Calculated properties

## orthorhombic Rh1 S1 Sb1 (#31), +1.5% uniaxial strain along [100], other dimensions held
MACE-MPA-0 (machine-learned potential) results
energy relative to the unstrained cell: 2.348 meV/atom
uniaxial stress, positive in tension: 2.554 GPa

## trigonal Al5 Ga1 P6 (#157), -0.5% uniaxial strain along [11-20]
PBEsol results
energy relative to the unstrained cell: 0.208 meV/atom
uniaxial stress, positive in tension: -0.624 GPa

## Pd3Ag2 (P4/mmm), +2% biaxial strain in the (001) plane, other dimensions held
PET-OMat-S (machine-learned potential) results
energy relative to the unstrained cell: 10.17 meV/atom
mean in-plane stress, positive in tension: 4.768 GPa

## monoclinic Ge1 S4 Sc5 Se1 (#12), +3.6% biaxial strain in the (010) plane
MACE-MPA-0 (machine-learned potential) results
energy relative to the unstrained cell: 23.66 meV/atom
mean in-plane stress, positive in tension: 4.734 GPa

## orthorhombic Fe3 Mn1 Ni8 (#69), +1.5% shear strain between [001] and [010]
MEAM (force field) results
energy relative to the unstrained cell: 0.723 meV/atom
shear stress: 1.360 GPa

## chalcopyrite silver indium sulfide (#122), +1.5% biaxial strain in the (001) plane
PET-OMAD-S (machine-learned potential) results
energy relative to the unstrained cell: 1.354 meV/atom
mean in-plane stress, positive in tension: 0.611 GPa

## orthorhombic K2 Mn1 S2 (#72), -0.75% uniaxial strain along [100]
MACE-MPA-0+D3(BJ) (machine-learned potential) results
energy relative to the unstrained cell: 0.095 meV/atom
uniaxial stress, positive in tension: -0.151 GPa

## orthorhombic bismuth sulfide (#56), +0.8% biaxial strain in the (001) plane
PBEsol results
energy relative to the unstrained cell: 0.700 meV/atom
mean in-plane stress, positive in tension: 0.539 GPa

## tetragonal Mo1 Nb7 (#123), +1.5% biaxial strain in the (110) plane, other dimensions held
r2SCAN+D3(BJ) results
remark: doubtful
energy relative to the unstrained cell: 9.874 meV/atom

## hexagonal vanadium monoselenide (#194), +2% biaxial strain in the (0001) plane, other dimensions held
PET-OMat-S (machine-learned potential) results
remark: not the ground state
energy relative to the unstrained cell: 7.281 meV/atom
mean in-plane stress, positive in tension: 3.014 GPa

## rhombohedral Al4 Rh2 Ru1 (#160), -1% biaxial strain in the (0001) plane
r2SCAN+rVV10 results
energy relative to the unstrained cell: 3.063 meV/atom
mean in-plane stress, positive in tension: -3.601 GPa

## rhombohedral Au6 Bi1 In5 (#155), +4.5% uniaxial strain along [1-100]
r2SCAN results
remark: doubtful
energy relative to the unstrained cell: 6.069 meV/atom